PBE+D3(BJ) gives a free-standing 2D crystal of Ga2TeSe (space group No. 160) (1L) (remark: doubtful) an IP of 5.41 eV.
Stillinger-Weber (force field) predicts that ZnHgCd2Te4 (space group No. 5) has a V/N of 32.4 Å³ per atom.
PBEsol predicts that fcc aluminum(111) surface (11.7 Å thin film) has an E_surf of 1.00 J/m2. As measured, Al (Fm-3m) has a mean surface energy of 1.14 J/m² (in ultra high vacuum or helium).
LDA gives a (111)-oriented slab of Ni (nickel) (thickness ~10 Å, Ag replacing the outermost Ni atoms) a net magnetization of 0.32 Bohr magnetons per atom.